Within PBEsol, ZrCrN2 (P4/mmm) is found to have a net magnetization of 0.71 μB/atom.